Simulation summary

Q: What does rev-vdW-DF2 give for a single V adatom on θ-TaN(0001), with a full layer of NH in the places of the next N (remark: an idealized termination)?
A: The shortest interatomic distance to N at the equilibrium adsorption site (lowest in energy) is 1.89 Å, the Δz from the clean surface's topmost atom, at the most stable binding site is -0.05 Å, the atoms-in-molecules (AIM) charge at the lowest-energy site is 1.15 e and the adatom spin moment magnitude (Hirshfeld) at the preferred adsorption site is 1.56 μ_B.